At the rev-vdW-DF2 level, the (100) surface of NbTi (space group Cmmm) (4.8 Å film) shows a DOS within ~0.2 eV of EF of 1.501 states/eV per atom. According to LDA, CoNiB2 (space group Amm2) has a DOS within ~0.2 eV of EF of 0.532 states/eV per atom and an average Fermi velocity of 3.188 10⁵ m/s. At the revPBE level, the (110) surface of CsCl-type LiPd (space group Pm-3m) (10.4 Å film) shows a DOS within ~0.2 eV of EF of 0.338 states/eV per atom. According to PBEsol, the (100) surface plane of LaSn2 intermetallic (space group Cmmm) (thickness t = 4.5 Å) has a DOS within ~0.2 eV of EF of 0.875 states/eV per atom. At the optB88-vdW level, a nanosheet of tantalum selenide TaSe2 (space group P63/mmc) (1-layer-thick film) shows a DOS within ~0.2 eV of EF of 0.828 states/eV per atom. At the PBEsol level, the (100) surface plane of yttrium rhodium germanide YRh2Ge2 (space group I4/mmm) (thickness t = 8.2 Å) shows a DOS within ~0.2 eV of EF of 0.546 states/eV per atom. At the PBEsol level, a nanosheet of ordered CrSe0.5Te0.5 (space group P4mm) (1-layer-thick film) (remark: doubtful) shows a DOS within ~0.2 eV of EF of 0.707 states/eV per atom and a spin polarisation in the vicinity of the Fermi level of 64.69 %. According to LDA, a nanosheet of MoSeTe (space group Pmn21) (thickness of 3 layers) has a DOS within ~0.2 eV of EF of 0.323 states/eV per atom. According to PBE, a (111)-oriented slab of Co (~8 Å thick, outermost Co replaced by Pd) has a DOS within ~0.2 eV of EF of 0.920 states/eV per atom, a spin polarisation in the vicinity of the Fermi level of -55.88 % and a largest local magnetic moment (spin contribution) of 1.765 Bohr magnetons. According to PBE, the manganese ruthenium phosphide MnRuP2 (space group Pmn21) has a DOS within ~0.2 eV of EF of 0.578 states/eV per atom. At the PBE level, the (010) Ti2HfCN2 surface (space group Imm2) (thickness t = 6.5 Å) shows a DOS within ~0.2 eV of EF of 0.345 states/eV per atom. According to PBEsol, the (100) SbSe3 surface (space group P4/mmm) (thickness t = 5.8 Å) (remark: doubtful) has a DOS within ~0.2 eV of EF of 0.508 states/eV per atom.